DFT results

compound & system & functional & remark & first vertical ionization energy [eV] & adiabatic ionization energy [eV] & vertical electron affinity [eV] & EA (adiabatic) [eV] & E(neutral) − E(anion) at the anion's equilibrium geometry [eV] \\
\hline
gaseous InCl2(hfac) & name: dichloro(hexafluoroacetylacetonato)indium & r²SCAN-D4//ωB97X-D3(BJ) & not checked against measurements & 10.23 & 9.79 & 1.99 & 2.70 & 3.15 \\